DFT results

When the reaction O-H* + HfI4 → O-HfI3* + HI on hydroxylated monoclinic ZrO₂ (-111) surface with a bridging OH density of 4.5 nm⁻² (1.33 nm² supercell, gas pressure 10 Pa) is calculated with transition-state theory on ωB97M-V//r²SCAN+rVV10 (remark: not checked against measurements; other bonds change too), the E_a for desorption of the gaseous product (Arrhenius, 250 °C) is 0.47 eV and the base-10 logarithm of the product desorption rate constant in s⁻¹ at 250 °C is 10.7.
We ran transition-state theory on HSE06-D3(BJ)//r²SCAN+rVV10 on the reaction O-H* + Ru(acac)2(CO)2 → O-Ru(acac)(CO)2* + Hacac (Ru(acac)2(CO)2 = bis(acetylacetonato)dicarbonylruthenium) on amorphous SiO2 with 4.1 OH per nm² (1.45 nm² cell, gas at 10 Pa) (remark: not checked against measurements; one patch of a glass that a learned potential made; the slab has a lower form) and found that its E_a for desorption of the gaseous product (Arrhenius, 250 °C) is 1.69 eV and its base-10 logarithm of the product desorption rate constant in s⁻¹ at 250 °C is 2.6.
When the reaction O-H* + Ru(dmpd)2 → O-Ru(dmpd)* + Hdmpd (Ru(dmpd)2 = bis(2,4-dimethylpentadienyl)ruthenium) on amorphous WO₃ with 4.1 OH/nm² (model of the native oxide on W) (1.46 nm² supercell, gas pressure 10 Pa) is calculated with transition-state theory on rev-vdW-DF2//r²SCAN+rVV10 (remark: not checked against measurements; one patch of a glass that a learned potential made), the E_a for desorption of the gaseous product (Arrhenius, 250 °C) is 0.87 eV and the base-10 logarithm of the product desorption rate constant in s⁻¹ at 250 °C is 11.5.
When the reaction O-H* + MoF6 → O-MoF5* + HF on 4H-SiC(0001) slab with every top-layer silicon atom terminated by one OH group (0.98 nm² supercell, gas pressure 10 Pa) is calculated with transition-state theory on optB88-vdW//r²SCAN+rVV10 (remark: not checked against measurements; on the hexagonally stacked one of this polytype's two terraces), the E_a for desorption of the gaseous product (Arrhenius, 250 °C) is 0.36 eV and the base-10 logarithm of the product desorption rate constant in s⁻¹ at 250 °C is 12.2.
When the reaction [C2H3O2]* + Mo(cht)(CO)3 → [C2H3O2]Mo(cht)(CO)2* + CO (Mo(cht)(CO)3 = tricarbonyl(cycloheptatriene)molybdenum) at a full inhibitor layer of acetic acid (bound by AcOH + OH* → C2H3O2* + H2O; 5.4 per nm²) on a-Al₂O₃ with an OH site density of 7.2 sites/nm² (1.11 nm² supercell, gas pressure 10 Pa) is calculated with transition-state theory on rev-vdW-DF2//r²SCAN+rVV10 (remark: not checked against measurements; one patch of a glass that a learned potential made; the reference layer relaxed to a lower form; the slab has a lower form; with estimated vibrations), the E_a for desorption of the gaseous product (Arrhenius, 250 °C) is 0.21 eV and the base-10 logarithm of the product desorption rate constant in s⁻¹ at 250 °C is 12.3.
When the reaction C4H7O* + H2 → butanal + H* at a full inhibitor layer of butanal (bound by butanal → C4H7O* + ½ H2; 5.9 per nm²) on clean Mo(110) (1.54 nm² supercell, gas pressure 10 Pa) is calculated with transition-state theory on rev-vdW-DF2//r²SCAN+rVV10 (remark: r2SCAN+rVV10 missed its lab check on layers' densities and losses; the reference surface relaxed to a lower form), the E_a for desorption of the gaseous product (Arrhenius, 250 °C) is 1.50 eV and the base-10 logarithm of the product desorption rate constant in s⁻¹ at 250 °C is 4.8.
We ran transition-state theory on ωB97M-V//r²SCAN+rVV10 on the reaction C6H6N* + H* → aniline at a full inhibitor layer of aniline (bound by aniline + OH* → C6H6N* + H2O; 4.2 per nm²) on a-HfO₂ with an OH site density of 6.7 sites/nm² (A = 1.19 nm² per cell) (remark: r2SCAN+rVV10 missed its lab check on layers' densities and losses; one patch of a glass that a learned potential made; other bonds change too; with estimated vibrations) and found that its E_a for desorption of the gaseous product (Arrhenius, 250 °C) is 1.48 eV and its base-10 logarithm of the product desorption rate constant in s⁻¹ at 250 °C is 3.7.
We ran transition-state theory on optB88-vdW//r²SCAN+rVV10 on the reaction N-H* + AlMe2(OiPr) → N-AlMe2* + iPrOH (AlMe2(OiPr) = isopropoxodimethylaluminium) on amorphous Si₃N₄ surface with 4.3 NH₂ nm⁻² and 4.3 NH nm⁻² (1.16 nm² supercell, gas pressure 10 Pa) (remark: not checked against measurements; its edge-sharing tetrahedra may be unusually reactive; one patch of a glass that a learned potential made; the slab has a lower form) and found that its E_a for desorption of the gaseous product (Arrhenius, 250 °C) is 0.94 eV and its base-10 logarithm of the product desorption rate constant in s⁻¹ at 250 °C is 8.4.
We ran transition-state theory on optB88-vdW//r²SCAN+rVV10 on the reaction [C2H5S]* + HfCl4 → Cl* + [C2H5S]HfCl3 at a full inhibitor layer of diethyl disulfide (bound by Et2S2 → 2 C2H5S*; 2.7 per nm²) on clean W(110) (1.48 nm² supercell, gas pressure 10 Pa) (remark: not checked against measurements; with estimated vibrations) and found that its E_a for desorption of the gaseous product (Arrhenius, 250 °C) is 1.19 eV and its base-10 logarithm of the product desorption rate constant in s⁻¹ at 250 °C is 8.2.
When the reaction [C6H6N]* + MoO2Cl2 → Cl* + [C6H6N]MoO2Cl at a full inhibitor layer of aniline (bound by aniline + OH* → C6H6N* + H2O; 4.3 per nm²) on a-InGaZnO₄ with an OH site density of 6.9 sites/nm² (1.16 nm² supercell, gas pressure 10 Pa) is calculated with transition-state theory on optB88-vdW//r²SCAN+rVV10 (remark: not checked against measurements; one patch of a glass that a learned potential made; the slab has a lower form; with estimated vibrations), the E_a for desorption of the gaseous product (Arrhenius, 400 °C) is 0.90 eV and the base-10 logarithm of the product desorption rate constant in s⁻¹ at 400 °C is 11.3.
We ran transition-state theory on HSE06-D3(BJ)//r²SCAN+rVV10 on the reaction O-H* + MoO2Cl2 → O-MoO2Cl* + HCl on a-TiO₂ with an OH site density of 4.1 sites/nm² (1.46 nm² supercell, gas pressure 10 Pa) (remark: not checked against measurements; one patch of a glass that a learned potential made) and found that its E_a for desorption of the gaseous product (Arrhenius, 250 °C) is 0.37 eV and its base-10 logarithm of the product desorption rate constant in s⁻¹ at 250 °C is 11.6.
We ran transition-state theory on rev-vdW-DF2//r²SCAN+rVV10 on the reaction RuCp2 → C10H9Ru* + H* (by C-H scission, and then H2O leaves to the gas, taking the surface's OH with it; RuCp2 = bis(cyclopentadienyl)ruthenium) on w-CoO(0001) with a bridging OH density of 5.7 × 10¹⁴ cm⁻² (Co native oxide model) (1.40 nm² supercell, gas pressure 10 Pa) (remark: not checked against measurements; this method nearly closes the oxide's gap) and found that its E_a for desorption of the gaseous product (Arrhenius, 250 °C) is 0.74 eV and its base-10 logarithm of the product desorption rate constant in s⁻¹ at 250 °C is 9.6.